LaSc₅Zn₄ (space group P4/mmm, tetragonal) was studied in r²SCAN, where its 3d orbital population per Zn atom (occupied states) equals 9.9 and its centre of gravity of the occupied Zn 3d states with respect to the Fermi energy equals -7.21 eV.